{"compound": "phosphorus substituted for silicon at the (113) twin boundary in C54-structured TiSi2", "system": "on the Si site 2.8 Å from the boundary plane, 1 solute atom per 0.72 nm², a < b < c setting", "method": "r2SCAN", "remark": "not checked against measurements", "bulk-to-segregation-site energy difference for the solute, substitutional in bulk TiSi2 as reference (negative = exothermic segregation) [eV]": -0.06}